Computed values

With LAK, we obtain for VIrGe (space group F-43m, No. 216) a formation energy from the elements of -0.63 eV per atom.

Calculations on CdCaTe2 (space group P4/mmm) with r2SCAN yield a formation energy from the elements of -1.12 eV per atom.

Calculations on CaIn2P2 (space group R-3m, No. 166) with PBEsol yield a formation energy from the elements of -0.61 eV per atom.

With r2SCAN+SOC, we obtain for YAlSi (space group P-62m, No. 189) (remark: doubtful: it includes the strain energy of another functional's geometry) a formation energy from the elements of -0.60 eV per atom.

Calculations on CdPbF6 (space group R-3, No. 148) with PBEsol+D3 yield a formation energy from the elements of -2.07 eV per atom.

With AM05, we obtain for Sn4SiGe5 (space group Cm, No. 8) (remark: doubtful: it includes the strain energy of another functional's geometry) a formation energy from the elements of 0.06 eV per atom.

Calculations on V2TaNbN4 (space group P3m1) with PBEsol yield a formation energy from the elements of -1.01 eV per atom.

Calculations on Pb3Sn2ZnTe6 (space group C2/m, No. 12) with MACE-MPA-0 (machine-learned potential) yield a formation energy from the elements of -0.33 eV per atom.

With optPBE-vdW, we obtain for GaGeSb (space group R-3m) a formation energy from the elements of -0.03 eV per atom.

Calculations on TaCu (space group Pnma, No. 62) with PBEsol yield a formation energy from the elements of 0.18 eV per atom.

With vdW-DF-cx, we obtain for Tl2Pb2S3 (space group C2/m, No. 12) a formation energy from the elements of -0.58 eV per atom.

Calculations on NaGaBr3 (space group C2/m, No. 12) with PBEsol yield a formation energy from the elements of -1.20 eV per atom.